- InCs₂H₃ (P3̄m1): HSEsol total magnetic moment per atom 0.00 μB per atom
- Pt₂HgI₆ (P2₁/c): DFT-HSE06 calculated VBM–CBM gap 2.41 eV